Computed values

With SCAN, we obtain for AgTlGe<sub>2</sub>O<sub>6</sub> (R-3) a calculated smallest direct gap of 0.728 eV.